| formula | symmetry | case | theory | result |
|---|---|---|---|---|
| Ag2ZnO2 | P21/c | -2% biaxial strain in the (100) plane | PET-OMat-S (machine-learned potential) | V/N 15.0 Å^3/atom |
| NbSeI2 | - | sheet | AM05 | computed minimum vertical band gap 0.741 eV |